First-principles data

vdW-DF2 run on intermetallic Sc₅Ru₄In (space group #123), (101) surface, 9.4 Å film (remark: doubtful: it includes the strain energy of another functional's geometry) finished: specific surface energy = 1.74 J m⁻²
HSE run on Ga6P5As (space group P31m), (10-10) surface, 5.8 Å film finished: specific surface energy = 0.79 J m⁻²